DFT results

HSE06 hybrid DFT gives a vacancy of Sn beside an adatom of H in free-standing monolayer 1T-SnS2 (remark: such sites, shapes and spins missed their lab check) a N_↑ − N_↓ (q = +2) of 1 μB, a nearest-neighbour H–S distance in charge state +2 of 1.35 Å, a height of the H atom above the outermost atomic plane (q = +2) of 1.09 Å, a q<sub>Bader</sub>(H), charge state +2 of 0.05 e, a N_↑ − N_↓ (q = +1) of 0.0 μB and a nearest-neighbour H–S distance in charge state +1 of 1.35 Å.

HSE06 hybrid DFT gives interstitial H near the interface of SiO2 on the polar faces of Al0.25Ga0.75N (2.4 Å into the amorphous SiO2 from interface 2, the N face, (000-1), of Al0.25Ga0.75N against SiO2, bonded to 1 O at charge +1, bonded to 1 Ga at charge -1) (remark: one site in one model) a total spin magnetisation in charge state +1 of 0.00 μB, a H–O bond length, the shortest bond of the H atom, in charge state +1 of 1.028 Å and a partial charge of the hydrogen atom from intrinsic atomic orbitals, charge state +1 of 0.40 e.

HSE06 hybrid DFT predicts that B on Si's site with added H near the interface of SiO2 on Si(001) (model 2) (2.8 Å into the Si from interface 1) (remark: one site in one model) has a total spin magnetisation in charge state -1 of 1 μB and a largest Hirshfeld atomic magnetic moment, on Si, in charge state -1 of 0.45 μB.

HSE06 hybrid DFT predicts that V_Ga close to the coherent Al<sub>0.25</sub>Ga<sub>0.75</sub>N/GaN(0001) heterointerface, Al<sub>0.25</sub>Ga<sub>0.75</sub>N strained to GaN (3.6 Å into the GaN from interface 1, the Ga face, (0001), of GaN against Al0.25Ga0.75N, at a site bonded to 4 N) (remark: one site in one model; the defect moves or rebonds away from this site) has a total spin magnetisation in charge state +3 of 0.00 μB and a shortest N–N internuclear distance across the vacancy with defect charge q = +3 of 1.26 Å.